DFT results

α-aluminium oxide, substitutional platinum impurity at the aluminum site (Pt_Al), charge +2, spin 1/2, about C1 symmetry, nucleus: Al with 6 O at 1.84 to 1.97 Å, 3.35 Å from the atom with the most spin | DD-PBE0 on HSE06 geometries (remark: the isotropic part lacks core polarization) | ²⁷Al Fermi contact coupling A_iso: -10.6 MHz | ²⁷Al anisotropic hyperfine constant b (A∥ = a + 2b): 0.69 MHz
aluminium nitride, germanium–scandium defect pair (Ge_Al–Sc_Al), charge 0, spin 1/2, about C1 symmetry, nucleus: Al with 4 N at 1.87 to 1.90 Å, 3.17 Å from the atom with the most spin | HSE06 hybrid DFT (remark: this charge is never the stable one; the isotropic part lacks core polarization) | ²⁷Al Fermi contact coupling A_iso: 17.9 MHz | ²⁷Al anisotropic hyperfine constant b (A∥ = a + 2b): 1.45 MHz